In2Ge2O7 (space group Fd-3m) / r2SCAN meta-GGA / elastic shear modulus: 98 GPa / E-modulus: 257 GPa
NaCaI₃ (space group R-3, No. 148) / Boltzmann equation in r2SCAN / ratio of coherence conductivity κ_c to total lattice thermal conductivity κ_L at 300 K (BTE with the r2SCAN functional): 17.00 % / lattice thermal conductivity anisotropy ratio κ_max/κ_min at 300 K (BTE, r2SCAN): 1.09 / lowest directional κ_L at 300 K (r2SCAN, phonon BTE): 0.53 W/(m K) / mean phonon Γ/ω at 300 K (r2SCAN BTE): 6.30 % / orientationally averaged κ_lat at 300 K from r2SCAN: 0.56 W/(m K)
KLaZn2As2O (space group P4/nmm), temperature: 300 / Boltzmann equation in PET-MAD, on a structure that the potential relaxed and DFT didn't / directionally averaged lattice contribution to the thermal conductivity at 300 K (MLFF + BTE): 3.26 W/(m K) / κ_ph at 300 K along the most thermally conductive direction, from the BTE using a machine learning potential (MLP): 4.42 W/(m K) / lattice contribution to the thermal conductivity at 300 K, minimized over direction (Boltzmann equation, ML interatomic potential): 0.94 W/(m K) / κ_L,max/κ_L,min at 300 K (MLIP, BTE): 4.70 / average isotopically pure lattice thermal conductivity at 300 K (BTE, machine-learning potential): 3.28 W/(m K) / phonon ⟨Γ/ω⟩ at 300 K (MLIP, BTE): 2.13 %
Hf(SeO₃)₂ (space group P-3, No. 147) / r2SCAN+rVV10 / theoretical VBM–CBM gap: 4.2 eV
Sr₃Ru₂O₇ (space group Ccce, No. 68) / r2SCAN meta-GGA / mass per unit volume: 6.09 g/cm3 / energy relative to the most stable decomposition products: -1 meV per atom / crystal binding energy relative to isolated atoms: 5.39 eV per atom / total DOS at the Fermi energy: 0.24 per eV per atom
TlSe-type TlInS₂ (space group I4/mcm, No. 140), temperature: 300, bands: hse06, carriers: electrons, doping: 19 / r2SCAN's bands fitted to HSE06's (with spin-orbit coupling) / HSE06+SOC band gap of the bands used: 1.18 eV
LiScTi₂O₆ (space group Pmc2₁, No. 26) / r2SCAN meta-GGA / net spin moment: 0.0 μ_B/atom
Y₂Mg₂Zn₁₅ (space group R-3m, No. 166) / r2SCAN meta-GGA / net spin moment: 0.0 μ_B/atom
CsScHf₇O₁₆ (space group P1, No. 1), (100) surface / r2SCAN meta-GGA (remark: may be polar) / surface energy γ: 1.0 J/m²
MgPtTeO6 (space group P42nm) / HSE06 hybrid DFT / theoretical minimum direct band gap: 2.42 eV / mass per unit volume: 7.60 g/cm3 / energy relative to the most stable decomposition products: 6 meV per atom
γ′-GaSe / r2SCAN+rVV10 / formation energy: -0.7 eV per atom [measured: GaSe (phase not stated): formation enthalpy = -38.5 kcal/mol (298 K)]
NaLi11P4 (space group Pm-3m), temperature: 1000 / PET-MAD corrected by r2SCAN+rVV10, by classical dynamics / mean α_L (300–1000 K) from MD with a DFT-corrected interatomic potential: 61.0 ppm/K